LiCN4H2O (P-1), sheet, 2 layers / r2SCAN+D3(BJ) / IP: 6.0 eV
(010) monoclinic Cs<sub>2</sub>SiH<sub>2</sub>F<sub>4</sub> surface (C2/m, no. 12), 8.8 Å thick film / r2SCAN-L / IP: 5.6 eV
trigonal GeGaSbSe (P3m1, no. 156), atomically thin sheet, 2-layer / HSE06+D3 (remark: doubtful) / IP: 5.3 eV
rhombohedral ThOI<sub>2</sub> (R3m, no. 160), atomically thin sheet, number of layers: 1 / HSE06+D3(BJ) / IP: 6.4 eV